First-principles data

DFT-PBEsol run on Cd2Pb2SeTe3 [Fmm2, #42] (remark: doubtful) finished: hole eff. mass (directional harmonic avg.) = 0.521 mₑ
DFT-PBEsol run on GaAl4AsSb4 [Imm2], at 2 GPa finished: hole eff. mass (directional harmonic avg.) = 0.166 mₑ
GLLB-SC run on cubic BaZrO3, (110)-plane biaxial strain: -1% (remark: doubtful) finished: hole eff. mass (directional harmonic avg.) = 1.540 mₑ
rVV10 run on C34H44 [P-1], at 3 GPa (remark: doubtful) finished: hole eff. mass (directional harmonic avg.) = 3.761 mₑ
rVV10 run on SnHBr3 [P63, #173] finished: hole eff. mass (directional harmonic avg.) = 2.068 mₑ
DFT-PBEsol run on CdPb4S4Se [R3m, #160], +2.25% strain along [11-20], no Poisson relaxation finished: hole eff. mass (directional harmonic avg.) = 0.207 mₑ, strain-induced change in total energy = 3.311 meV atom⁻¹, tension-positive uniaxial stress = 1.943 GPa
WC run on BaSrPb2S4 [P2/m] (remark: doubtful) finished: hole eff. mass (directional harmonic avg.) = 0.379 mₑ
DFT (LDA) run on Cs2ScI5 [P4/mmm, #123], +1.5% strain applied along the [001] axis (remark: doubtful) finished: hole eff. mass (directional harmonic avg.) = 0.919 mₑ
DFT-PBEsol run on Ba2ScNbO6 [Amm2] (remark: doubtful) finished: hole eff. mass (directional harmonic avg.) = 1.653 mₑ
r2SCAN+D3(BJ) run on YBrClI [P-1] finished: hole eff. mass (directional harmonic avg.) = 3.669 mₑ
DFT (r2SCAN) run on YCuSTe [P21/c, #14], +2.25% shear deformation between [010] and [100] finished: hole eff. mass (directional harmonic avg.) = 0.458 mₑ, strain-induced change in total energy = 1.266 meV atom⁻¹, σ_shear = 0.829 GPa
PBEsol+D3(BJ) run on CsHgN3O6 [R3, #146], (0001)-plane biaxial strain: -1.5% (remark: doubtful) finished: hole eff. mass (directional harmonic avg.) = 1.254 mₑ
r2SCAN+D3(BJ) run on C20H10N2 [P-1], at 4.5 GPa (remark: doubtful) finished: hole eff. mass (directional harmonic avg.) = 2.142 mₑ
r2SCAN+SOC run on KYbBr3 [Pm-3m, #221], biaxially strained by +1.5% in the (111) plane, cell otherwise fixed (remark: 4f levels left out) finished: hole eff. mass (directional harmonic avg.) = 1.452 mₑ
TASK run on C6H4BCl3N2Se [C2/m, #12], under 3 GPa pressure (remark: doubtful) finished: hole eff. mass (directional harmonic avg.) = 1.993 mₑ
rev-vdW-DF2 run on CO2-III [Cmce], at 4 GPa finished: hole eff. mass (directional harmonic avg.) = 2.210 mₑ
vdW-DF-C09 run on C5H5NO3S [P21/c, #14], under 2 GPa pressure (remark: doubtful) finished: hole eff. mass (directional harmonic avg.) = 8.617 mₑ
r2SCAN+D3(BJ) run on C7H8N4Te [P21] (remark: doubtful: the cell isn't fully relaxed) finished: hole eff. mass (directional harmonic avg.) = 4.758 mₑ
WC run on InGaAl8As4P6 [Pm, #6], (001)-plane biaxial strain: -0.75% finished: hole eff. mass (directional harmonic avg.) = 0.287 mₑ
rVV10 run on C5RuSe5 [C2/c, #15], under 2 GPa pressure finished: hole eff. mass (directional harmonic avg.) = 0.969 mₑ
HLE17 run on BeGa2Te4 [I-4, #82], (001)-plane biaxial strain: +2% (remark: doubtful: the result may have an error that comes from the set-up or the analysis) finished: hole eff. mass (directional harmonic avg.) = 0.392 mₑ
rev-vdW-DF2 run on As2S3 [P21/m, #11], same cell size and shape as Sb2S3 finished: hole eff. mass (directional harmonic avg.) = 0.419 mₑ, median energy of optical transitions = 1.888 eV
DFT (LDA) run on Sn2TeO6 [P-31m, #162] finished: hole eff. mass (directional harmonic avg.) = 3.182 mₑ
vdW-DF-C09 run on RbVCl6 [C2/m, #12] (remark: doubtful) finished: hole eff. mass (directional harmonic avg.) = 1.017 mₑ